Computed values

formula  system  theory  result
CH₃O adsorbed on ethylbenzene-precovered Ru(0001) (1.3 PhEt/nm²)  1.59 nm² cell, PhEt: ethylbenzene  rev-vdW-DF2  q_ads (Bader) -0.51 e; ΔΦ_ads -0.21 eV; highest unscaled harmonic adsorbate frequency ω_max 2982 cm^-1
acac adsorbed on Mo(111)  acac: acetylacetonate  rev-vdW-DF2  q_ads (Bader) -1.66 e; ΔΦ (after minus before adsorption) at one adsorbate per 1.2 nm² -0.34 eV; highest unscaled harmonic adsorbate frequency ω_max 3017 cm^-1